compound & space group & method & mean U Bader volume [Å³] & mean Fe Bader volume [Å³] & mean As Bader volume [Å³] \\
\hline
UFeAs2 (uranium iron arsenide) & P4/nmm & r²SCAN & 20.1 & 12.6 & 21.3 \\